Computed values

Fe4Al3, (001) film, approximately 10 Å thick, {100} in cubic notation | DFT-LDA | net magnetic moment μ: 1.03 Bohr magnetons per atom
HfMnO4 (P2/c), (010) surface, 15.4 Å film | r²SCAN+rVV10 (remark: not the ground state) | net magnetic moment μ: 0.50 Bohr magnetons per atom
Nb2Mn3Si (P63/mmc, No. 194) | DFT (PBEsol) | net magnetic moment μ: 0.44 Bohr magnetons per atom
NiCu (R-3m, No. 166) | EV93 | net magnetic moment μ: 0.22 Bohr magnetons per atom
VMn3Te8 (R-3m, No. 166) | HISS | net magnetic moment μ: 0.88 Bohr magnetons per atom
FeCo3 (P-3m1), (10-10) surface, 10.6 Å film | HSE06 hybrid DFT | net magnetic moment μ: 2.13 Bohr magnetons per atom
ReCr2O6(100) (P42/mnm, No. 136), 6.7 Å thick film | HSE06 hybrid DFT | net magnetic moment μ: 0.70 Bohr magnetons per atom
CuPbF6(11-20) (R-3, No. 148), 10.8 Å thick film | r2SCAN meta-GGA | net magnetic moment μ: 0.12 Bohr magnetons per atom
RhCo (P4/mmm), (110) surface, 9.2 Å film | r2SCAN meta-GGA | net magnetic moment μ: 1.58 Bohr magnetons per atom
Mn2Ga2Si, (0001) film, approximately 10 Å thick, indexed in the ordered unit cell, with Pb on the outermost Ga sites | HSEsol | net magnetic moment μ: 1.24 Bohr magnetons per atom
FePt3Ga(010) (C2/c, No. 15), 7.2 Å thick film | DFT (PBEsol) | net magnetic moment μ: 0.79 Bohr magnetons per atom
BaRhTeO6, (11-20) film, about 8 Å thick (on the ordered crystal's own axes), with Se for the outermost O | DFT (PBEsol) | net magnetic moment μ: 0.04 Bohr magnetons per atom
MnNi5Ga2 (Fmmm, No. 69) | MGGAC | net magnetic moment μ: 0.71 Bohr magnetons per atom
URhIn (P-62m, No. 189) | PBEsol+SOC | net magnetic moment μ: 0.48 Bohr magnetons per atom
thortveitite-type manganese(II) diarsenate(110), 15.7 Å thick film | PBEsol+SOC (remark: not the ground state) | net magnetic moment μ: 0.91 Bohr magnetons per atom
ScMnGe(001) (P4/nmm, No. 129), 13.4 Å thick film | optB86b-vdW | net magnetic moment μ: 0.70 Bohr magnetons per atom
RhPd4Ni4(100) (I4/mmm, No. 139), 7.9 Å thick film | r2SCAN meta-GGA | net magnetic moment μ: 0.68 Bohr magnetons per atom
GdHg(110) (Pm-3m, No. 221), 15.7 Å thick film | HSE06 hybrid DFT | net magnetic moment μ: 3.92 Bohr magnetons per atom
Fe4PtNi, (110) film, approximately 8 Å thick, indexed in the ordered unit cell, with Cu on the outermost Fe sites | DFT (PBEsol) | net magnetic moment μ: 1.07 Bohr magnetons per atom
Co2NiAl4 (R3m, No. 160) | DFT (PBEsol) | net magnetic moment μ: 0.16 Bohr magnetons per atom
Co3AgCu2(11-20) (P3m1, No. 156), 6.4 Å thick film | r2SCAN meta-GGA | net magnetic moment μ: 0.96 Bohr magnetons per atom
neodymium monophosphide (Fm-3m, No. 225) | HSE06 hybrid DFT | net magnetic moment μ: 1.55 Bohr magnetons per atom
PdCrO4(110) (I41md, No. 109), 6.7 Å thick film | HSE06 hybrid DFT | net magnetic moment μ: 0.11 Bohr magnetons per atom
Ta2Nb2C3, (11-20) film, approximately 8 Å thick, indexed in the ordered unit cell, with V on the outermost Ta sites | r2SCAN meta-GGA | net magnetic moment μ: 0.19 Bohr magnetons per atom